First-principles data

Formula  Symmetry  System  Functional  Result
ordered Sn<sub>0.1875</sub>Si<sub>0.3125</sub>Ge<sub>0.5</sub>  R3m, rhombohedral  -  r2SCAN  cell parameter a 4.071 Å; lattice constant c 80.14 Å
ordered In<sub>0.625</sub>Ga<sub>0.375</sub>Se  Pm, monoclinic  -  r²SCAN+D3(BJ)  cell parameter a 6.791 Å; lattice constant b 3.915 Å; lattice constant c 16.62 Å
Cu-Ga-Al compound CuGaAl  P4/nmm, tetragonal  -  r2SCAN  cell parameter a 4.074 Å; lattice constant c 5.678 Å; D<sub>calc</sub> 5.646 g/cc; mean nearest-neighbour distance 2.480 Å; minimum atomic pair distance r<sub>min</sub> 2.474 Å
Ti-Mo-Al compound TiMo<sub>2</sub>Al  F-43m, cubic  substitutional Ni impurity at the Al site (NiAl), substituted fraction x = 1/16  r2SCAN  cell parameter a 6.274 Å; mean dopant-site bond length (CN = 8) 2.634 Å; ΔV<sub>atom</sub>/V<sub>atom</sub> -0.476 %
HgI<sub>2</sub>Cl  P1, triclinic  -  r²SCAN+D3(BJ)  cell parameter a 6.744 Å; lattice constant b 7.147 Å; lattice constant c 7.341 Å
Mg-Zr-Al compound MgZr<sub>2</sub>Al  P4/mmm, tetragonal  -  r2SCAN  cell parameter a 3.020 Å; lattice constant c 9.153 Å
Ni-In-Bi compound Ni<sub>8</sub>In<sub>2</sub>Bi  P4/mmm, tetragonal  substitutional Co impurity at the Ni site (CoNi) (site 2 of 3), substituted fraction x = 1/32  r2SCAN  cell parameter a 3.701 Å; lattice constant c 11.08 Å; mean dopant-site bond length (CN = 12) 2.610 Å; ΔV<sub>atom</sub>/V<sub>atom</sub> 0.317 %
L12 TiAl<sub>3</sub>  -  substitutional Ni impurity at the Ti site (NiTi), 11.1% Ni doping  r2SCAN  cell parameter a 3.948 Å; mean dopant-site bond length (CN = 12) 2.786 Å; ΔV<sub>atom</sub>/V<sub>atom</sub> -0.580 %
K2Ca2SbBi  P4mm  As substituting for Bi, 1 in 4  r2SCAN  cell parameter a 5.335 Å; lattice constant c 8.246 Å; mean dopant-site bond length (CN = 9) 3.566 Å; ΔV<sub>atom</sub>/V<sub>atom</sub> -2.080 %
HgZn<sub>5</sub>S<sub>3</sub>Se<sub>3</sub>  Pm, monoclinic  -  r2SCAN  cell parameter a 6.895 Å; lattice constant b 3.961 Å; lattice constant c 9.707 Å
nickel silicide (Ni<sub>3</sub>Si)  Pm-3m, cubic  substitutional In impurity at the Ni site (InNi), substituted fraction x = 1/24  r2SCAN  cell parameter a 3.503 Å; mean dopant-site bond length (CN = 12) 2.571 Å; ΔV<sub>atom</sub>/V<sub>atom</sub> 3.326 %
barium strontium silicide (BaSrSi)  F-43m, cubic  -  r2SCAN  cell parameter a 7.839 Å; D<sub>calc</sub> 3.489 g/cc; mean nearest-neighbour distance 3.394 Å; minimum atomic pair distance r<sub>min</sub> 3.394 Å
MgScPtCu  F-43m  Ni substituting for Pt, 1 in 8  r2SCAN  cell parameter a 6.379 Å; mean dopant-site bond length (CN = 8) 2.728 Å; ΔV<sub>atom</sub>/V<sub>atom</sub> -0.735 %
Mg-Y-Ag compound MgYAg<sub>6</sub>  C2/m, monoclinic  substitutional Pb impurity at the Ag site (PbAg) (next to 8 Ag, 3 Mg and 1 Y), 16.7% Pb doping  r2SCAN  cell parameter a 9.598 Å; lattice constant b 4.456 Å; lattice constant c 8.528 Å; mean dopant-site bond length (CN = 12) 3.098 Å; ΔV<sub>atom</sub>/V<sub>atom</sub> 7.712 %
AlB<sub>2</sub>P<sub>3</sub>  Pmm2, orthorhombic  substitutional Ga impurity at the Al site (GaAl), substituted fraction x = 1/8  r2SCAN  cell parameter a 3.391 Å; lattice constant b 10.32 Å; lattice constant c 4.942 Å; mean dopant-site bond length (CN = 4) 2.271 Å; ΔV<sub>atom</sub>/V<sub>atom</sub> -0.208 %
scandium zinc carbide (Sc<sub>3</sub>ZnC)  Cmcm, orthorhombic  -  r2SCAN  cell parameter a 3.347 Å; lattice constant b 12.02 Å; lattice constant c 8.976 Å; D<sub>calc</sub> 3.906 g/cc; mean nearest-neighbour distance 2.413 Å; average distance from C to its 6 nearest neighbors 2.286 Å